Computed values

Task: estimate the r²SCAN result for an In atom (bonded to 6 O; 3.64 Å from the defect) at an O vacancy (charge +2; the missing O was bonded to 3 In and 1 Ga; nearest metals In at 2.1 Å, In at 2.2 Å, In at 2.6 Å, Ga at 2.6 Å and In at 3.6 Å) in a-In-Ga-O (cation ratio In:Ga = 3:1) (remark: such values missed their lab check, which had only other elements; a learned potential made the glass).
Answer: ¹¹⁵In quadrupole coupling C_Q (eQV_zz/h) 136 MHz and quadrupolar asymmetry parameter η_Q 0.59